DFT results

Q: What does r2SCAN meta-GGA give for InMo6S8 Chevrel phase?
A: The volume is 18.6 Å³ per atom.